First-principles data

HSE12s run on cubic Mg4SiGeO8 (No. 216) finished: calculated band gap = 6.41 eV
GGA-PBEsol run on orthorhombic In2NiYb (No. 63), -3% uniaxial strain along [010], other dimensions held finished: calculated band gap = 0.00 eV
GGA-PBEsol run on Nb2Ta3Mo4 (P-3m1) finished: calculated band gap = 0.00 eV
HSE06@PBE run on Mg2SSe (P4/mmm) finished: calculated band gap = 3.12 eV
sX-LDA run on monoclinic SnRhTe (No. 14) finished: calculated band gap = 0.24 eV
r²SCAN50 run on Sr2SnTe3 (P-3m1) finished: calculated band gap = 3.69 eV
r²SCAN run on tetragonal NiTeO (No. 129) finished: calculated band gap = 0.00 eV
r²SCAN run on Cr2Cu2SbS6 (C2/m), spins up-up-down finished: calculated band gap = 0.00 eV
HSE06 run on Bi3O4Br (P4/mmm) finished: calculated band gap = 2.08 eV
evGW0@r²SCAN run on tetragonal CO2 (No. 136), at 2 GPa finished: calculated band gap = 10.87 eV
PBEsol+DMFT run on TiMoCo3Ga3 (P-4m2) finished: calculated band gap = 0.00 eV
HSE06 run on trigonal IrBaGeO6 (No. 149) (remark: doubtful) finished: calculated band gap = 1.08 eV